Calculated properties

Compound & Space group & Functional & Shear modulus [GPa] & Young's modulus [GPa] \\
\hline
Mo$_3$Li$_2$S$_4$ & P1, no. 1 & r2SCAN & 38 & 98 \\